Computed values

compound, space group, method, remark, hole Fröhlich coupling constant, electron polaron coupling constant α
Sr₂YNbO₆, "P2₁/c, #14", r2SCAN meta-GGA, -, 8.6, 2.8
Pr₂(C₂O₄)(HPO₃)₂·4H₂O, "P1̄, #2", r2SCAN meta-GGA, "The zero-point shift is larger than 1.5 eV, far beyond any that we have tested, so it's doubtful; By 300 K the gap moves by over half of itself, which is too much for a theory of second order", 20, 16
Li₄Ta₃NbO₁₂, "R3, #146", r2SCAN meta-GGA, -, 4.8, 3.4
MgSnSb₂, "I4̄2d, #122", r2SCAN meta-GGA, -, 0.13, 0.069
MgInAlF₆, "P312, #149", r2SCAN meta-GGA, -, 9.8, 7.6
La₃Cu₃Sb₄, "I4̄3d, #220", r2SCAN meta-GGA, -, 0.26, 0.14
MgCdSn2As4, I-4, r2SCAN meta-GGA, -, 0.19, 0.077
MgHgS₂, "P3m1, #156", r2SCAN meta-GGA, -, 1.8, 0.77
Ba2ZnO3, C2/c, r2SCAN meta-GGA, -, 6.8, 2.1
rock-salt CaO, Fm-3m, r2SCAN meta-GGA, -, 3.5, 2.3
Zr₂TiO₆, "P4₂/mnm, #136", r2SCAN meta-GGA, -, 3.1, 4.1
RaGaSiH, "P3m1, #156", r2SCAN meta-GGA, -, 0.43, 0.35
cinnabar (HgS), P3221, r2SCAN meta-GGA, -, 2.4, 1.6
MgCdTe₂, "P3m1, #156", r2SCAN meta-GGA, -, 1.0, 0.44
Ca₅Al₂Sb₆, "Pbam, #55", r2SCAN meta-GGA, -, 0.53, 0.43
SnGe₃O₈, "Immm, #71", r2SCAN meta-GGA, -, 2.7, 1.1
KMgBr2Cl, P21/m, r2SCAN meta-GGA, -, 10, 3.1
orthorhombic GeS, Pnma, r2SCAN meta-GGA, -, 0.80, 0.50
Ga₃AlP₄, "P4̄3m, #215", r2SCAN meta-GGA, -, 0.26, 0.22
orthorhombic Cu₂CdGeS₄, -, r2SCAN meta-GGA, -, 0.60, 0.26
half-Heusler TiRhSb, "F4̄3m, #216", r2SCAN meta-GGA, -, 0.38, 0.31
PtGeSe, "Pca2₁, #29", r2SCAN meta-GGA, -, 0.15, 0.11
2H-WS₂, -, r2SCAN meta-GGA, -, 0.0027, 0.0024
MgGa₂SiN₄, "I4̄2m, #121", r2SCAN meta-GGA, -, 1.3, 0.62
α-B, "R3̄m, #166", r2SCAN meta-GGA, -, 0.012, 0.018
AuGeAs, "C2, #5", r2SCAN meta-GGA, -, 0.077, 0.054
YVO4, I41/amd, r2SCAN meta-GGA, -, 5.5, 2.6
YBi(PO₄)₂, "I4̄m2, #119", r2SCAN meta-GGA, -, 3.5, 3.5
2H-MoTe₂, -, r2SCAN meta-GGA, -, 0.10, 0.064
Zn2InPN4, Pmn21, r2SCAN meta-GGA, -, 1.5, 0.64
beta-SrCN₂, -, r2SCAN meta-GGA, -, 3.9, 2.6
Cu3NbSe2S2, Cmm2, r2SCAN meta-GGA, -, 0.11, 0.13